Computed values

formula; space group; case; functional; remark; result
bare monoclinic HfO2(-111); -; reaction SiMe2(NMe2)2 → SiMe2(NMe2)* + NMe2* (dissociative adsorption), 1.31 nm² cell; ωB97M-V//r2SCAN+rVV10; r2SCAN+rVV10 missed its lab check on barriers; "activation barrier (from the adsorbed state) 0.48 eV; reverse barrier 0.50 eV; overall barrier (largest rise from any state to a later one) 0.48 eV"
m-ZrO₂; -; Ta incorporated on the Zr sublattice next to a H interstitial defect (Ta_Zr–Hᵢ), charge +1, spin 1/2, about C1 symmetry, nucleus: O with 1 H at 1.92 Å, 1 Ta at 2.06 Å and 2 Zr at 2.10 to 2.17 Å, 2.06 Å from the atom with the most spin; r2SCAN on HSE06 geometries; "this charge is never the stable one; in a test radical the isotropic part was over 25% off the all-electron value"; "isotropic ¹⁷O hyperfine coupling a 0.23 MHz; axial ¹⁷O hyperfine coupling b (A∥ = a + 2b) -2.62 MHz"
diamond (C); -; Os on a lattice site (Os_C), charge +1, spin 1/2, about D2d symmetry, nucleus: Os with 12 C at 1.83 to 2.59 Å, part of the defect and with the most spin; HSE06 hybrid DFT; "transition-metal guests' couplings missed their lab check; much of the isotropic part may be the PAW potential's error; the PAW potential made test molecules' isotropic parts too large; the orbital term is left out, and may be large; the isotropic part lacks core polarization; in a test radical the isotropic part was over 25% off the all-electron value"; "principal ¹⁸⁹Os hyperfine value (smallest in size) -4.57 MHz; principal ¹⁸⁹Os hyperfine value (middle in size) -232 MHz; principal ¹⁸⁹Os hyperfine value (largest in size) -232 MHz"
hexagonal La₂O₃; No. 164; N incorporated on the O sublattice next to Zr incorporated on the La sublattice (N_O–Zr_La), in its lowest form at each charge; HSE06 hybrid DFT; not checked against measurements; "relaxation volume (charge 0) -2.5 Å³; slope of the formation energy with tensile biaxial strain in the (001) plane (charge 0) 74 meV/%; slope of the formation energy with tensile strain under uniaxial stress along [100] (charge 0) 13 meV/%"
tetragonal SrTiO₃; -; Re incorporated on the Ti sublattice (Re_Ti), charge 0, spin 3/2, about C4h symmetry, nucleus: Ti with 6 O at 1.93 to 1.96 Å, 3.92 Å from the atom with the most spin, mean of 6 alike; DD-PBE0 on HSE06 geometries; some of the distortion may be the host's own; net spin on the atom (in its Voronoi cell) 0.052 electrons
amorphous In-Ga-O with In:Ga = 2:1; -; O atom (bonded to 3 In at 2.05 to 2.15 Å), defect-free, quenched sample 6; r2SCAN with semicore states; "such values missed their lab check; a learned potential made the glass"; quadrupole coupling C_Q of ¹⁷O 4.70 MHz
clean Mo(211); -; removal of one surface atom as Mo(g), 0.97 nm² cell; RPBE//r2SCAN+rVV10; "not checked against measurements; an upper bound; its electronic state is in doubt; r2SCAN+rVV10's magnetism here may be an artefact"; removal energy (at the easiest site found, with any ligands taken from the surface) 6.47 eV
antipolar orthorhombic (Pbca) ZrO₂ co-doped with 6.25 cat.% La and 6.25 cat.% Nb; -; clamped to the polar phase's (001) plane at +2% biaxial strain, in its own lowest orientation, one quasi-random Zr28La2Nb2O64 cell; DFT (PBEsol); not checked against measurements; "shortest edge of the pseudocubic cell 4.970 Å; middle edge of the pseudocubic cell 5.188 Å; longest edge of the pseudocubic cell 5.383 Å"
fluorinated wurtzite ZnO(10-10), with 11.9 F per nm²; -; etch step HF(g) → F (on 3 Zn) + H (on 1 O), with the surface's O-Zn parted (HF splitting its H-F bond, starting over Zn and O), 1.34 nm² cell; HSE06-D3(BJ)//r2SCAN+rVV10; "not checked against measurements; a higher saddle may lie on the way; a lower path may exist; the saddle covers only a later part of the step; the surface is metastable, as it has a lower form"; "activation barrier (from the start of the path) 0.06 eV; transition-state energy (relative to the separated reactants) -0.75 eV; overall barrier (largest rise from any state to a later one) 0.06 eV"
amorphous Ga-Zn-O with Ga:Zn = 1:5; -; Zn atom (bonded to 4 O at 1.97 to 2.09 Å), defect-free, quenched sample 4; r2SCAN with semicore states; "such values missed their lab check; a learned potential made the glass; the sign means little, as η is near 1"; quadrupole coupling C_Q of ⁶⁷Zn -18.8 MHz
Nb; Im-3m; Pd on Nb's site at the 1/2⟨111⟩ screw dislocation, Burgers vector 1/2⟨111⟩, line along ⟨111⟩, one defect per 8.5 Å of line; DFT (PBEsol); "the same calculation in r2SCAN missed its lab check in other metals; only the best place tried, as it's hardly bound or is repelled"; binding energy to the dislocation (positive if they attract) -0.09 eV
Si₄O₅N₂/Si(001); -; "Si dangling bond (backed by two N and one O) with added Cl (charge 0; 4.2 Å into the amorphous Si4O5N2 from the interface; nearest its centre are Cl at 1.0 Å, Si at 1.0 Å and O at 2.1 Å) in a stack"; PBEsol on HSE06 geometries; "atoms' shifts narrowly missed their lab check; one small model of the interface"; "initial-state Si 2p binding-energy shift caused by the defect (one atom 1.0 Å from the defect's centre) 0.89 eV; initial-state O 1s binding-energy shift caused by the defect (one atom 2.1 Å from the defect's centre) 0.28 eV; initial-state N 1s binding-energy shift caused by the defect (one atom 2.1 Å from the defect's centre) 0.09 eV; initial-state N 1s binding-energy shift caused by the defect (one atom 2.4 Å from the defect's centre) 0.25 eV; initial-state Si 2p binding-energy shift caused by the defect (one atom 2.7 Å from the defect's centre) 0.16 eV; initial-state N 1s binding-energy shift caused by the defect (one atom 2.8 Å from the defect's centre) -0.02 eV"
gaseous TiHF; -; name: fluorohydridotitanium; binary-encounter-Bethe (BEB) theory on G0W0 levels//ωB97X-D3(BJ); not checked against measurements; "peak total electron-impact ionization cross section 5.96 Å²; electron energy at the peak of the ionization cross section 84 eV"
the reaction Sc(Me-amd)3* → Sc(CH3NC(CH3)NCH2)(Me-amd)2* + H* on Al/Sc-terminated Al3Sc(111) precovered with 6.9 CH3 per nm²; -; 2.03 nm² cell, Me-amd: N,N'-dimethylacetamidinate; RPBE//rev-vdW-DF2; it binds differently on the clean surface; energy of the transition state less that on the clean surface, both relative to the gas 1.32 eV
bare TiN(100); -; "surface Ti atom (bonded to 5 N, and to C of the adsorbate; 0.1 Å below the adsorbate-free surface's top heavy atom) beside the adsorbed product of the step W(CO)6 → W(CO)5* + CO*, coverage 0.86 per nm²"; r2SCAN on r2SCAN+rVV10 geometries; "the program warned about the relaxation's electronic state; the product may have lower forms"; "Bader charge of Ti (ground state) 1.81 e; Bader charge of Ti (with the core hole, counting its charge) 1.45 e"
amorphous In-Ga-O with In:Ga = 1:5; -; "O atom (bonded to 3 Ga; 3.73 Å from the defect) at an O vacancy (charge +2; the missing O was bonded to 4 Ga; nearest metals Ga at 2.2 Å, Ga at 2.3 Å, Ga at 3.1 Å, Ga at 3.1 Å and Ga at 3.1 Å)"; LAK on r2SCAN geometries; "such values missed their lab check; a learned potential made the glass; includes a lasting rearrangement of the glass"; quadrupole coupling C_Q of ¹⁷O 4.39 MHz